First-principles data

We ran r2SCAN+rVV10 on the reaction O-AlMe2* + H → O-AlMe* + CH4 (ligand's removal by a hydrogen atom; following O-H* + AlMe3 → O-AlMe2* + CH4; the grafted Al is bonded to one O and one OH of the surface) on α-cristobalite SiO2(101) with single silanols (one OH per surface Si) at 4.9 per nm² (lateral cell area of 1.63 nm²) and found that its H-C distance at the transition state (a bond that the reaction forms) is 1.46 Å, its Al-C distance at the transition state (a bond that the reaction breaks) is 2.22 Å and its lower bound on the transition state's imaginary frequency is 970 cm-1. When the reaction O-H* + RuCp2 → O-Ru(C5H5)* + CpH (RuCp2 = bis(cyclopentadienyl)ruthenium) on amorphous Al2O3 surface with an OH density of 7.2 nm⁻² (slab cell with a surface area of 1.11 nm²) is calculated with r2SCAN+rVV10 (remark: one patch of a glass that a learned potential made; the slab has a lower form), the H-C distance at the transition state (a bond that the reaction forms) is 1.12 Å, the Ru-O distance at the transition state (a bond that the reaction forms) is 3.00 Å, the O-H distance at the transition state (a bond that the reaction breaks) is 1.99 Å, the Ru-C distance at the transition state (a bond that the reaction breaks, shortest of 5) is 2.19 Å, the Ru-C distance at the transition state (a bond that the reaction breaks, longest of 5) is 2.42 Å and the lower bound on the transition state's imaginary frequency is 107 cm-1. When the reaction Si-H* + HfCpCl3 → Si-HfCl3* + CpH (HfCpCl3 = trichloro(cyclopentadienyl)hafnium) on Si(100)-(2×1), with one H on each dimer atom (1.18 nm² cell) is calculated with r2SCAN+rVV10 (remark: the saddle may be that of another motion), the H-C distance at the transition state (a bond that the reaction forms) is 1.18 Å, the Hf-Si distance at the transition state (a bond that the reaction forms) is 2.89 Å, the Si-H distance at the transition state (a bond that the reaction breaks) is 2.60 Å and the lower bound on the transition state's imaginary frequency is 22 cm-1. We ran r2SCAN+rVV10 on the reaction N-H* + hexyne → N-(hexyne·H)* (hexyne = 3-hexyne) on (3 NH2 + 1 NH3) per 4 top Al atoms on AlN(0001) (slab cell with a surface area of 1.00 nm²) (remark: the polar slab has an unscreened field) and found that its H-C distance at the transition state (a bond that the reaction forms) is 1.68 Å, its C-N distance at the transition state (a bond that the reaction forms) is 1.99 Å, its N-H distance at the transition state (a bond that the reaction breaks) is 1.10 Å, its lower bound on the transition state's imaginary frequency is 281 cm-1 and its zero-point correction to the transition-state energy (relative to the separated reactants) is -0.01 eV. When the reaction C4H11O3Si* + H* → C4H10 + H2O3Si* at a full inhibitor layer of butyltrihydroxysilane (bound by Si(nBu)(OH)3 + NH2* → SiC4H11O3* + NH3; 3.4 per nm²) on a-Si3N4 with 4.3 NH2/nm² and 4.3 NH/nm² (slab cell with a surface area of 1.16 nm²) is calculated with r2SCAN+rVV10 (remark: one patch of a glass that a learned potential made; the slab has a lower form), the H-C distance at the transition state (a bond that the reaction forms) is 1.44 Å, the Si-C distance at the transition state (a bond that the reaction breaks) is 2.26 Å, the N-H distance at the transition state (a bond that the reaction breaks) is 1.28 Å, the lower bound on the transition state's imaginary frequency is 1361 cm-1 and the zero-point correction to the activation barrier is -0.12 eV. We ran r2SCAN+rVV10 on the reaction O-H* + AlMe2(OiPr) → O-AlMe(OiPr)* + CH4 (AlMe2(OiPr) = isopropoxodimethylaluminium) on amorphous HfO2 surface with an OH density of 6.7 nm⁻² (slab cell with a surface area of 1.19 nm²) (remark: one patch of a glass that a learned potential made) and found that its H-C distance at the transition state (a bond that the reaction forms) is 1.32 Å, its Al-O distance at the transition state (a bond that the reaction forms) is 1.80 Å, its O-H distance at the transition state (a bond that the reaction breaks) is 1.35 Å, its Al-C distance at the transition state (a bond that the reaction breaks) is 2.13 Å and its lower bound on the transition state's imaginary frequency is 985 cm-1. We ran r2SCAN+rVV10 on the reaction O-InMe2* + H2O → O-InMe(OH)* + CH4 (co-reactant's ligand exchange; following O-H* + InMe3 → O-InMe2* + CH4; the grafted In is bonded to one O and one OH of the surface) on hydroxylated wz-ZnO(0001) with 5.6 bridging OH per nm² (lateral cell area of 1.08 nm²) (remark: the polar slab has an unscreened field) and found that its H-C distance at the transition state (a bond that the reaction forms) is 1.34 Å, its In-O distance at the transition state (a bond that the reaction forms) is 3.38 Å, its O-H distance at the transition state (a bond that the reaction breaks) is 1.32 Å, its In-C distance at the transition state (a bond that the reaction breaks) is 2.48 Å and its lower bound on the transition state's imaginary frequency is 1097 cm-1. When the reaction O-H* + Ru(C6H6)(chd) → O-Ru(chd)(C6H6·H)* (Ru(C6H6)(chd) = (benzene)(1,3-cyclohexadiene)ruthenium) on Cu2O(100) with a bridging OH density of 5.6 nm⁻², as a model of the native oxide on Cu (slab cell with a surface area of 1.43 nm²) is calculated with r2SCAN+rVV10, the H-C distance at the transition state (a bond that the reaction forms) is 1.33 Å, the Ru-O distance at the transition state (a bond that the reaction forms) is 2.20 Å, the O-H distance at the transition state (a bond that the reaction breaks) is 1.32 Å and the lower bound on the transition state's imaginary frequency is 1172 cm-1.